Simulation summary

Q: What does SevenNet-l3i5 (machine-learned potential) give for Ag4GeSSe5Si (Cm)?
A: The transverse speed of sound in a polycrystal is 1.338 km/s and the elastic Debye temperature is 153.2 K.

Q: What does GGA-PBEsol give for Ga2MgN4Si (I-42m) (under 9 GPa pressure)?
A: The lowest optical phonon at the zone centre (negative if imaginary) is 210.2 cm⁻¹, the mean electronic relative permittivity is 5.062, the long-wavelength refractive index (mean over directions) is 2.250 and the birefringence (extraordinary less ordinary index) is 0.022.

Q: What does r²SCAN give for Cl6Li2RbY (R-3)?
A: The lowest optical phonon at the zone centre (negative if imaginary) is 48.47 cm⁻¹.

Q: What does r²SCAN give for AsGa3InP3 (Amm2) (uniaxial [001] strain of +0.5%)?
A: The energy relative to the unstrained cell is 0.152 meV/atom and the uniaxial stress, positive in tension is 0.440 GPa.

Q: What does WC give for BaCu2HfS4 (I222)?
A: The calculated band gap is 1.40 eV.

Q: What does GGA-PBEsol give for LiZn2GaO4 (I-42m)?
A: The bulk modulus is 117 GPa.

Q: What does GGA-PBEsol give for Ag2AsS4Zn (I-42m)?
A: The bulk modulus is 67 GPa.

Task: estimate the HSE result for Ge3PbSe2Te2 (Cm).
Answer: volume 27.4 Å³ per atom

Task: estimate the r²SCAN result for AlAs3In4Sb2 (R3m) ((0001) biaxial strain, ε = +0.75%).
Answer: lowest optical phonon at the zone centre (negative if imaginary) 29.13 cm⁻¹

Task: estimate the HSE result for PdSi2 (Fm-3m).
Answer: volume 15.9 Å³ per atom

Q: What does GW (G0W0 from PBE) give for Al3BN2P2 (P-4m2)?
A: The calculated band gap is 1.14 eV.

Q: What does GGA-PBEsol give for Ba2MgTeO6 (Fm-3m) (remark: doubtful)?
A: The hole mass (harmonic mean over directions) is 1.190 m_e.

Task: estimate the r²SCAN result for PdSrZn2 (R3m).
Answer: density 5.985 g/cm³, mean distance to the nearest neighbour 2.693 Å, lattice constant a 4.407 Å, lattice constant c 16.07 Å and mean distance from the Pd site to its 6 nearest neighbours 2.605 Å

Task: estimate the HSE result for Hf3O8Sn (P2).
Answer: calculated band gap 5.51 eV

Q: What does SevenNet-l3i5 (machine-learned potential) give for FO4STl3 (P-43m)?
A: The longitudinal speed of sound in a polycrystal is 2.464 km/s, the transverse speed of sound in a polycrystal is 1.149 km/s and the elastic Debye temperature is 140.5 K.

Q: What does GGA-PBEsol give for Al4As4GaP (I-4m2) (remark: without LO-TO splitting)?
A: The highest zone-center phonon frequency is 426 cm⁻¹.

Task: estimate the r²SCAN result for K3SSc3Se2Te3 (Cm) (+1.6% uniaxial deformation along [100], cell otherwise fixed).
Answer: lowest optical phonon at the zone centre (negative if imaginary) 85.16 cm⁻¹, mean electronic relative permittivity 6.513 and long-wavelength refractive index (mean over directions) 2.552

Q: What does r²SCAN give for BBaIr2P (I4mm)?
A: The resistivity from phonons at 300 K (in the basal plane) is 35.53 μΩ cm, the resistivity from phonons at 300 K (along c) is 30.57 μΩ cm, the electron-phonon coupling constant λ is 0.235 and the electrons' mean free path at 300 K is 10.25 nm.

Task: estimate the r²SCAN result for Cd3S2Se (R3m) (remark: without LO-TO splitting).
Answer: highest zone-center phonon frequency 291 cm⁻¹

Q: What does LAK give for Ag2LiNbS2Se2 (P2)?
A: The volume is 30.1 Å³ per atom.

Task: estimate the HSE06+D3(BJ) result for CrIrTe (Cmcm) (shear strain of +3.6% between the [010] and [001] directions).
Answer: calculated band gap 0.00 eV

Q: What does WC give for C3NbRu2W3 (P3m1) (remark: doubtful: it includes the strain energy of another functional's geometry)?
A: The formation energy is 0.07 eV per atom.

Q: What does rMS-RPBEl give for GeSiW6 (Pm-3)?
A: The density of states within about 0.2 eV of the Fermi level is 0.440 states/eV per atom.

Task: estimate the MACE-MPA-0 (machine-learned potential) result for B4Al2N3P3 (C222) (remark: doubtful: it relaxed to a cell whose proportions differ from the given one's by over 8%).
Answer: bulk modulus 141 GPa

Task: estimate the r²SCAN+SOC result for Ca2La2Al3GaSi4 (Cm) (remark: doubtful: it includes the strain energy of another functional's geometry).
Answer: energy of mixing from CaLaAl2Si2 and CaLaGa2Si2 in the P-3m1 structure 0.893 meV/atom

Task: estimate the TASK result for AlBGaP3 (C222_1).
Answer: mean electron effective mass 0.32 electron masses

Q: What does MACE-MPA-0 (machine-learned potential) give for HgS2Se2Zn3 (Pm) (uniaxial [100] strain of +3%)?
A: The volume is 24.0 Å³ per atom.

Q: What does HSE give for Ti6PtAu (Pm-3) (on the lattice of Ti6PtIn)?
A: The calculated band gap is 0.00 eV.

Task: estimate the AM05 result for LiO (P42/mnm) (+0.8% uniaxial strain along [100]).
Answer: lowest optical phonon at the zone centre (negative if imaginary) 101.8 cm⁻¹

Task: estimate the MACE-MPA-0 (machine-learned potential) result for I2K6OS (Fm-3m) (remark: without LO-TO splitting).
Answer: highest zone-center phonon frequency 229 cm⁻¹

Task: estimate the PET-OMat-S (machine-learned potential) result for lanthanum yttrium oxide (LaYO3) (P-3m1) (under 7.5 GPa pressure).
Answer: mean lattice thermal conductivity at 300 K 4.682 W/(m K), lattice thermal conductivity across the c axis at 300 K 4.672 W/(m K), lattice thermal conductivity along the c axis at 300 K 4.702 W/(m K) and mean lattice thermal conductivity at 300 K with a single isotope of each element 4.684 W/(m K)

Task: estimate the PET-MAD-S 1.6 (machine-learned potential) result for La4N3 (Pm-3m).
Answer: shear modulus (Hill average) 55.59 GPa, Young's modulus (Hill average) 139.9 GPa, elastic constant C11 184.7 GPa, elastic constant C12 52.57 GPa, elastic constant C44 49.52 GPa and Poisson's ratio (Hill average) 0.259